r2SCAN run on AlPt2Sr2 in Immm, No. 71 finished: number of electrons in occupied 5d states per Pt atom = 9.3, occupied Pt 5d band centre relative to EF = -3.31 eV, number of electrons in occupied 3p states per Al atom = 2.5, occupied Al 3p band centre relative to EF = -2.86 eV
r2SCAN run on Al4Co3Fe in P4/mmm, No. 123 finished: real part of the dielectric function at 633 nm = 2.7, ε″(633 nm) = 21
r2SCAN run on Ru5MoZr6 in Cmmm, No. 65 finished: bare conduction-electron plasma energy Ep = 5.08 eV, minimum Drude plasma frequency over polarization directions = 4.81 eV, position of the lowest plasmon resonance = 11.65 eV, solar-weighted absorptance of an optically thick sample = 43 %, visible light transmittance of a 10 nm film = 17 %, width of the hyperbolic region = 0.00 eV
r2SCAN run on AuCoSb2 in P-3m1, No. 164 finished: slope of ln(magnetic moment) vs. ln(volume) = 7.23, modulus of hydrostatic compression = 96.5 GPa
r2SCAN shifted to the HSE06 gap run on LiMgVO4 in Cmcm finished: refractive index extrapolated to infinite wavelength = 1.94, high-frequency dielectric constant ε∞ = 3.76, 589 nm refractive index = 1.98, static electronic birefringence = 0.075, Δn at 589 nm = 0.080, Abbe number = 29
r2SCAN run on CrCoLi2S4 in C2/m, No. 12 finished: principal EFG component Vzz at the Li site = -0.02 ×10²¹ V/m², EFG asymmetry parameter η at the Li site = 0.58, magnitude of CQ(Li) = 0.019 MHz, maximum lithium nuclear quadrupole resonance (NQR) frequency = 0.010 MHz, principal EFG component Vzz at the Co site = 1.21 ×10²¹ V/m², EFG asymmetry parameter η at the Co site = 0.30
r2SCAN run on ZnV in P4/mmm, No. 123 finished: bare plasma frequency ωpl = 3.68 eV, vF,rms = 3.81 ×10⁵ m/s, product of electrical resistivity ρ and carrier mean free path λ = 14.9 ×10⁻¹⁶ Ω m², smallest principal plasma frequency = 3.47 eV, max. plasma freq. = 3.78 eV, best-axis ρλ = 14.3 ×10⁻¹⁶ Ω m²
r2SCAN run on PbNaRb2F6 in I4/m, No. 87 finished: ΔEf = -2.70 eV per atom
r2SCAN run on In3Zn2Mg2 in Cmmm, No. 65 finished: bare plasma frequency ωpl = 7.53 eV, vF,rms = 11.5 ×10⁵ m/s, product of electrical resistivity ρ and carrier mean free path λ = 10.5 ×10⁻¹⁶ Ω m², smallest principal plasma frequency = 6.76 eV, max. plasma freq. = 8.22 eV, best-axis ρλ = 9.37 ×10⁻¹⁶ Ω m²
r2SCAN+rVV10 run on C8H7IO2Ru in P-1, No. 2 finished: electron effective mass me* at 4° to [110] = 0.95 m₀, electron effective mass me* at 2° to [1−10] = 5.1 m₀
r2SCAN run on TaHfSr2O6 in Fm-3m, No. 225 finished: density of states at the Fermi energy = 0.20 per eV per atom
r2SCAN run on Ga2Ta4N in Pbam, No. 55 finished: Ta 5d PDOS at EF (states/eV/Ta atom) = 0.47, Ga 4s PDOS at EF (states/eV/Ga atom) = 0.008, Ga 4p PDOS at EF (states/eV/Ga atom) = 0.092, N 2p PDOS at EF (states/eV/N atom) = 0.059